monoclinic HfO2, (Ti_Hf–Sn_Hf) defect complex, charge -1, spin 1/2, about C1 symmetry, nucleus: Hf with 7 O at 2.05 to 2.25 Å, 3.38 Å from the atom with the most spin | r²SCAN on HSE06 geometries (remark: hardly checked against measurements for such a metal; the isotropic part lacks core polarization) | isotropic ¹⁷⁷Hf hyperfine coupling a: 9.58 MHz | axial ¹⁷⁷Hf hyperfine coupling b (A∥ = a + 2b): -0.23 MHz